First-principles data

PBEsol run on Cu/Cu(111), single adatom at a B-type step with alternating Cu and Ru edge atoms (remark: the added element's arrangement is assumed) finished: energy at the step's foot relative to the terrace = -0.934 eV
RPBE run on isolated Ir adatom at an Co-alloyed A-type step edge on Ir(111) (Co in alternate edge sites) (remark: the adatom is metastable, as it's lower once it enters or rearranges the surface; the added element's arrangement is assumed) finished: energy at the step's foot relative to the terrace = -1.245 eV
PBEsol run on a single Ru adatom at a B step (with a triangular microfacet), with Zn in every third site of its edge, of Ru(0001) (remark: functionals disagree on its spin; the added element's arrangement is assumed) finished: energy at the step's foot relative to the terrace = -0.606 eV
PBEsol run on Rh/Rh(111), single adatom at a B-type step with alternating Rh and Ag edge atoms (remark: the adatom is metastable, as it's lower once it enters or rearranges the surface; the added element's arrangement is assumed) finished: energy at the step's foot relative to the terrace = -0.922 eV